Simulation summary

MgTe (space group F$\bar{4}$3m) by r2SCAN+rVV10 => ΔE (rock salt − this phase) 36 meV atom⁻¹
zinc-blende LiF by r2SCAN+rVV10 => ΔE (rock salt − this phase) -56 meV atom⁻¹
TiH (space group F$\bar{4}$3m) by r2SCAN+rVV10 => ΔE (rock salt − this phase) -23 meV atom⁻¹
beta-MnSe by DFT (r2SCAN) => ΔE (rock salt − this phase) 40 meV atom⁻¹
wurtzite CdO by DFT (r2SCAN) => ΔE (rock salt − this phase) -78 meV atom⁻¹